Simulation summary

Hydrogen in an interstitial position complexed with hydrogen in an interstitial position in theta-Al<sub>2</sub>O<sub>3</sub> (energetically preferred configuration in each charge state) was studied in hybrid DFT (HSE06) (remark: the pair may not be bound; not checked against measurements), where its (+2/0) charge transition level above the VBM at -1.5% hydrostatic volume change equals 3.473 eV, its (+2/0) charge transition level above the VBM at +1.5% hydrostatic volume change equals 3.462 eV, its thermodynamic transition level ε(+2/0) relative to the valence band maximum under -2% biaxial strain in the (001) plane equals 3.448 eV, its thermodynamic transition level ε(+2/0) relative to the valence band maximum under +2% biaxial strain in the (001) plane equals 3.485 eV, its ε(+2/0) − E<sub>VBM</sub> under [100] uniaxial stress at -1% strain equals 3.471 eV and its ε(+2/0) − E<sub>VBM</sub> under [100] uniaxial stress at +1% strain equals 3.464 eV.

Within DD-PBE0, amorphous InGaZnO<sub>4</sub> (quenching rate = 3 K/ps) with one O atom replaced by N (O position, pre-defect bond distances (Å): 1.85 (Ga), 1.96 (Zn), 2.16 (In), 2.38 (In), E<sub>C</sub> − E<sub>F</sub> = 0, ref. ½N<sub>2</sub> and ½O<sub>2</sub>) (remark: a learned potential made the glass; not checked against measurements, and a related check on crystals missed; one site in one model) is found to have a defect formation energy E^f[X^q] for q = +1 of 6.30 eV and a defect formation energy E^f[X^q] for q = -1 of 2.93 eV.